## TlGaTe2 (space group I4/mcm)
DFT (r2SCAN) results
magnetic moment: 0.00 μB/atom

## Ag2Ga2Se3S (space group C2)
DFT (r2SCAN) results
magnetic moment: 0.00 μB/atom

## As2Se3 (space group Pnma)
HSE06+D3 results
calculated E_g: 1.19 eV
experiment: As2Se3 (phase not stated): optical gap = 1.78 eV (single crystal, 298 K, photon energy where absorption coefficient is 100 cm-1)

## GeSe2 (space group Fdd2), (110) surface
r²SCAN+rVV10 results
γ_surf: 0.35 J/m^2